Calculated properties

Compound  Symmetry  Case  Theory  Remark  Substitutional energy [eV]
ScAgSnS4  Imma  Cl(S) defect (next to 1 Ag, 1 Sc and 2 Sn), substituted fraction x = 1/16  r2SCAN+SOC  doubtful: it includes the strain energy of another functional's geometry  -0.53
CrZn6  I4/mmm  In substituting for Zn (site 1 of 2), 1 in 24  r²SCAN  -  0.24
CdHg3Se4  I-42m  I substituting for Se, 1 in 16  MACE-MPA-0+D3(BJ) (machine-learned potential)  -  -0.17
Ga3AlN2P2  P3m1  O(N) defect (next to 1 Al and 3 Ga), substituted fraction x = 1/8  r²SCAN  -  -1.67
Ni5GeSi  P4/mmm  Zn(Ge) defect, substituted fraction x = 1/4  r²SCAN  -  0.82
Ag2HgGeSTe3  Cm  Br(S) defect, substituted fraction x = 1/4  HSE  doubtful: it includes the strain energy of another functional's geometry  0.35
Ca3In12Sn  P4/mmm  Pb(In) defect (site 3 of 5), substituted fraction x = 1/24  SevenNet-l3i5 (machine-learned potential)  -  0.05
Fr2PtCl6  Fm-3m  Br(Cl) defect, substituted fraction x = 1/24  r2SCAN+rVV10  doubtful: it includes the strain energy of another functional's geometry  0.23
ZnIn2SnO6  R3  Sb(Sn) defect, substituted fraction x = 1/7  LDA  doubtful: it includes the strain energy of another functional's geometry  1.59
NaF3  R-3m  O(F) defect (4-fold site), substituted fraction x = 1/24  SevenNet-0 (machine-learned potential)  -  0.77
NbReS4  P-1  vanadium on the Nb site, substituted fraction x = 1/6  r2SCAN+rVV10+SOC  doubtful: it includes the strain energy of another functional's geometry  0.44
Ba2Zn4InGe3  P-4m2  Si substituting for In, 1 in 4  r²SCAN  -  0.39
Pd2Ge  P31m  Sn substituting for Pd (11-fold site), 1 in 18  r2SCAN+SOC  doubtful: it includes the strain energy of another functional's geometry  1.72
Mn2FeSn3  Cmmm  Al(Sn) defect (site 1 of 2), substituted fraction x = 1/18  MACE-MPA-0 (machine-learned potential)  -  0.28
InGa4BP6  P1  Cd(Ga) defect (site 1 of 4), substituted fraction x = 1/8  GGA-PBEsol  -  1.16
PuO2  Fm-3m  N substituting for O, 1 in 16  HSE  doubtful: it includes the strain energy of another functional's geometry  -0.68